Compound & Case & Theory & Remark & Ta 4f7/2 binding energy (referenced to the Fermi level, calibrated to one measured line) [eV] \\
\hline
bare θ-TaN(0001), ending in Ta & surface Ta atom (bonded to 3 N, and to O and C of the adsorbate; level with the adsorbate-free surface's top heavy atom; Ta-N 2.22 to 2.27 Å, Ta-adsorbate O 2.09 Å, Ta-adsorbate C 2.36 Å) beside reacted acetic acid (split into C2H3O (on Ta), O (on Ta) and H (on Ta)), surface coverage 1.12 nm⁻² & PBEsol ΔSCF on r²SCAN+rVV10 geometries & its lab check passed, but had no case like this; the surface is metastable, as it has a lower form; its calibration, in a metal, may not carry over; other products may be lower & 23.20 \\